Relaxed structures from a DFT study of the aqueous cleavage of the Cd-Se bond of Cd(OH)(H2O)2-SeH (a cluster model of CdSe) by HCl; 3 further explicit waters, its parts already together

They can include metastable forms and fragments. Learned potentials proposed many of the starting structures.

The reactants' complex (1 Cd, 1 Cl, 13 H, 6 O and 1 Se atoms, singlet), relaxed in B3LYP-D4 in a continuum of water:
22
pbc="F F F"
O 1.022 -1.283 -1.858
Cd 1.151 -1.011 0.539
O 1.54 1.181 -0.149
O 0.733 0.129 2.646
Se 2.804 -2.831 1.298
Cl -2.151 1.268 2.163
O -1.406 -0.049 -2.083
O -0.946 2.176 -0.564
O -1.169 -1.162 0.432
H 0.16 -0.876 -2.117
H 0.667 1.623 -0.315
H 1.952 1.689 0.567
H -0.167 0.535 2.604
H 0.69 -0.505 3.38
H 3.102 -3.254 -0.083
H -1.563 -0.466 1.011
H 0.94 -2.223 -2.081
H -1.343 0.857 -1.697
H -1.087 3.114 -0.764
H -1.397 2.008 0.301
H -1.421 -0.892 -0.482
H -2.112 -0.027 -2.746

The products' complex (1 Cd, 1 Cl, 13 H, 6 O and 1 Se atoms, singlet), relaxed in B3LYP-D4 in a continuum of water:
22
pbc="F F F"
O -0.336 0.39 -1.981
Cd 1.554 -0.411 -0.928
O 0.421 -2.498 -1.07
O -2.175 0.469 0.012
Se -0.308 2.749 1.569
Cl 3.585 -1.073 -2.128
O 0.933 -0.403 1.285
O 2.235 1.801 -0.395
O -1.326 -1.941 0.941
H -0.2 1.295 -2.304
H 1.011 -3.237 -0.85
H -0.263 -2.482 -0.356
H -1.069 0.455 -1.313
H -3.076 0.791 -0.143
H -0.021 2.503 2.994
H 2.24 2.386 -1.17
H 0.16 -1.011 1.365
H 0.562 0.498 1.455
H -1.836 -1.146 0.652
H 1.562 2.187 0.221
H -1.752 1.129 0.616
H -1.902 -2.451 1.529

An intermediate (1 Cd, 1 Cl, 13 H, 6 O and 1 Se atoms, singlet), relaxed in B3LYP-D4 in a continuum of water:
22
pbc="F F F"
O -1.582 -1.494 -0.251
Cd 0.539 1.787 -0.337
O 0.48 0.52 1.638
O 0.074 0.024 -1.804
Se -1.528 3.325 -0.367
Cl 3.005 1.973 -0.593
O 1.011 -2.016 0.761
O 2.567 -1.122 -1.417
O -2.298 0.527 1.478
H -1.978 -0.84 0.374
H 0.112 -2.042 0.371
H -0.485 0.461 1.814
H 0.9 -0.509 -1.847
H -0.58 -0.554 -1.337
H -1.089 4.079 0.822
H -2.317 -2.023 -0.595
H 1.604 -1.821 0.004
H 0.747 -0.406 1.396
H 2.972 -0.256 -1.203
H 3.185 -1.566 -2.018
H -2.305 1.386 0.999
H -3.033 0.566 2.11

The products' complex (1 Cd, 1 Cl, 13 H, 6 O and 1 Se atoms, singlet), relaxed in B3LYP-D4 in a continuum of water:
22
pbc="F F F"
O -1.091 0.577 -0.441
Cd 1.109 -0.293 -0.499
O 0.024 -2.403 -0.628
O 0.784 -0.093 -2.869
Se -0.381 2.83 2.24
Cl 3.458 -1.12 -0.623
O 0.761 -0.302 1.864
O 1.556 2.053 -0.395
O -2.459 -1.7 0.328
H -1.075 1.235 0.283
H 0.467 -3.056 -0.064
H -0.881 -2.296 -0.252
H -1.687 -0.143 -0.129
H 1.581 0.24 -3.314
H -1.777 2.812 1.761
H 0.987 2.396 0.34
H 0.375 0.588 2.07
H 1.597 -0.333 2.356
H -2.649 -1.816 1.273
H 2.467 2.23 -0.111
H 0.1 0.57 -3.057
H -3.267 -1.978 -0.133
